hexagonal CsNa₄Ba (P6̄m2, #187) by PET-MAD-S 1.6 (machine-learned potential) => elastic constant C44 2.91 GPa, highest zone-centre vibration of the computed cell 121.7 cm⁻¹, Poisson's ratio (Hill average) 0.287, longitudinal speed of sound in a polycrystal 2.288 km/s, transverse speed of sound in a polycrystal 1.250 km/s, elastic Debye temperature 111.8 K
TlGaSeTe (R3m), sheet, 1 layer by PBE+D3 (remark: doubtful) => work function 4.75 eV
InBN2 (Cm) by DFT-PBE => mean distance from B to its 4 nearest neighbours 1.707 Å
trigonal Te (P3₁21, #152), (0001) surface plane, film thickness 6.0 Å by DFT-HSE06 => ionization energy 5.67 eV; vs experimental value: Te (P3121): ionisation energy 4.9 eV (sum of gap and electron affinity)
Mo3ReS5Te2Se (Pm) by DFT (LDA) => volume 18.9 Å³/atom
zinc-blende InSb (F4̄3m, #216), tin incorporated on the antimony sublattice, 1 of 16 replaced by DFT (LDA) (remark: doubtful: it includes the strain energy of another functional's geometry) => substitution energy 0.56 eV
trigonal CuNiSeS (P3m1, #156) by DFT-PBE => density of states within about 0.4 eV of the Fermi level 0.533 states/eV per atom
TiTaO4 (I41md) by DFT-r2SCAN => net moment 0.17 μB/atom